KScHfSnO$_6$ in Pm | PBE | average distance from Sn to its 5 nearest neighbors 2.038 angstrom | average distance from Hf to its 5 nearest neighbors 2.022 angstrom
La$_2$Zn$_6$SnGe$_2$ in Amm2 | r2SCAN | average distance from Sn to its 5 nearest neighbors 2.689 angstrom